HSE06 on r²SCAN+rVV10 geometries gives perovskite BaZrO3 with 1 La for Ba and 1 N for O in 8 formula units (lowest arrangement found, stress-free, space group C2) (remark: not checked against measurements) a calculated bandgap energy of 3.9 eV.
r2SCAN gives an O atom (bonded to 2 In and 1 Ga at 1.93 to 2.11 Å) in non-crystalline In-Ga oxide of metal composition In:Ga = 1:1 (undefected host, quenched structure no. 7) (remark: such values missed their lab check; a learned potential made the glass) a ¹⁷O quadrupolar coupling constant C_Q of 5.06 MHz and a quadrupolar asymmetry of 0.53.
PBEsol ΔSCF on r²SCAN+rVV10 geometries predicts that a C atom (in C2H5; bonded to 2 H and C, and to Zn of the surface) of reacted GaEt3 (split into C4H10Ga (on O) and C2H5 (on Zn)) on hydroxylated wurtzite ZnO(0001), with 5.6 bridging OH per nm² (coverage 0.92 per nm²) (remark: its lab check passed, but had no case like this; the slab has an unscreened polarization field; the slab's own field lowers the top's lines by roughly 0.2 eV against the substrate's; other products may be lower) has a C 1s core-level binding energy (CLBE, from the surface's pre-adsorption vacuum level, aligned to one measured peak) of 286.45 eV.
RPBE//rev-vdW-DF2 gives N2H4* → NH2NH* + H* on Mo(110) precovered with 1.1 C6H6/nm² (1.75 nm² cell) (remark: not checked against measurements) a reaction energy for separately adsorbed reactants and products of -1.27 eV.
r²SCAN+rVV10//rev-vdW-DF2 gives dissociation of one N(CH3)2 ligand from adsorbed Al(N(CH3)2)3, giving Al(N(CH3)2)2* and N(CH3)2*, on Al/Sc-terminated Al3Sc(111) at an I precoverage of 5.4 nm⁻² (surface cell area 2.03 nm²) (remark: the same calculation in rev-vdW-DF2 missed its lab check on clean surfaces' barriers; it binds differently on the clean surface) a transition-state energy relative to that on the clean surface, both referenced to the gas phase of 1.82 eV.
r2SCAN gives interstitial H in amorphous Sn-Zn-O with an Sn/Zn atomic ratio of 1/2 (154-atom supercell, sample 6) (remark: a learned potential made the glass; not checked against measurements; the RPA puts such levels lower in energy) a (+1/-1) transition level below the conduction band minimum (most stable site for each charge state, hydride only for charge -1) of -0.93 eV and a depth of the thermodynamic transition level ε(+1/-1) below the CBM, using the most stable site for each charge of -0.64 eV.
r²SCAN on HSE06 geometries predicts that the complex formed by substitutional Ge on the Al site and a vacancy on the Al sublattice in wurtzite aluminum nitride (space group P63mc) (charge -1, spin 1/2, about Cs symmetry, nucleus: Al with 4 N at 1.87 to 1.91 Å, 1.87 Å from the atom with the most spin) has a quadrupole coupling constant CQ(²⁷Al) of 5.02 MHz and a net spin within the atom's Voronoi cell of -0.001 electrons.
r2SCAN gives antipolar orthorhombic (Pbca) Hf0.5Zr0.5O2 with S on 6.25% of the anion sites (stress-free, one quasi-random Hf16Zr16O60S4 cell) (remark: not checked against measurements) a shortest axis of the pseudocubic unit cell of 5.094 angstrom, an intermediate pseudo-cubic cell parameter of 5.123 angstrom and a maximum pseudocubic lattice parameter of 5.324 angstrom.